DFT results

We ran MACE-MPA-0 (machine-learned potential) on rhombohedral BAlN2 (space group #160) and found that its volume is 8.3 Å³ per atom.

We ran DFT (PBEsol) on cubic K4H3I (space group #221) and found that its mean electronic relative permittivity is 2.847, its long-wavelength refractive index (mean over directions) is 1.687 and its birefringence (extraordinary less ordinary index) is 0.000.

We ran PBEsol on HSE06 bands + spin-orbit coupling on zinc-blende GaP (space group #216) (ε_biax = +2.4% in the (001) plane) and found that its electron mobility at 300 K (mean over directions) is 475.4 cm²/(V s), its electron mobility at 300 K (in the strained plane, on average) is 625.2 cm²/(V s), its electron mobility at 300 K (normal to the strained plane) is 175.8 cm²/(V s), its hole mobility at 300 K (mean over directions) is 631.6 cm²/(V s), its hole mobility at 300 K (in the strained plane, on average) is 495.1 cm²/(V s) and its hole mobility at 300 K (normal to the strained plane) is 904.5 cm²/(V s). As measured, unstrained GaP (zincblende, F-43m) has an electron mobility of 200 cm²/(V s) (300 K) and a hole mobility of 150 cm²/(V s) (300 K).

When rhombohedral SnSi3 (space group #160) is calculated with DFT (PBEsol), the elastic constant C44 is 40.96 GPa, the Poisson's ratio (Hill average) is 0.249, the Vickers hardness (empirical estimate) is 6.695 GPa, the longitudinal speed of sound in a polycrystal is 6.061 km/s, the transverse speed of sound in a polycrystal is 3.502 km/s and the elastic Debye temperature is 405.2 K.